At the PBEsol on HSE06 geometries level, a substitutional F impurity at the O site next to a H interstitial defect in alpha-Al2O3 (R-3c, No. 167) (charge +1, spin 1/2, about C1 symmetry) (remark: this charge is never the stable one) shows a net spin magnetization summed over all Al sites of 0.03 electrons, a net spin magnetization summed over all F sites of 0.03 electrons, a net spin magnetization summed over all H sites of 0.61 electrons and a net spin magnetization summed over all O sites of 0.32 electrons.